SiH2Cl2 adsorbed on Si-terminated Mo3Si(110) with 8.9 × 10¹⁴ atoms/cm² of predeposited Si, 1.35 nm² cell / rev-vdW-DF2 / r(Cl–Si) within the adsorbate 2.06 Å / r(Si–H) within the adsorbate 1.48 Å